Task: estimate the r2SCAN result for the Hf-Co-Ga compound Hf$_6$CoGa$_2$ (space group P-62m, No. 189).
Answer: G 67 GPa and E-modulus 171 GPa

Task: estimate the r2SCAN result for CoNi2B3 (space group Cmcm).
Answer: G 136.6 GPa and E-modulus 354 GPa